crystal  case  method  quadrupolar coupling constant CQ for nitrogen-14 [MHz]  integrated spin magnetization in the atom's Voronoi volume [electrons]
w-aluminum nitride  substitutional tantalum on the aluminum site (TaAl), charge 0, spin 1, about C3v symmetry, nucleus: N with 3 Al at 1.87 to 1.88 Å and 1 Ta at 2.21 Å, 2.21 Å from the atom with the most spin  r²SCAN on HSE06 geometries  0.43  0.079
wurtzite gallium(III) nitride  manganese-oxygen pair (MnGa–ON), charge 0, spin 5/2, about Cs symmetry, nucleus: N with 3 Ga at 1.90 to 1.92 Å and 1 Mn at 2.05 Å, 2.05 Å from the atom with the most spin, mean of 3 alike  r²SCAN on HSE06 geometries  -1.37  0.077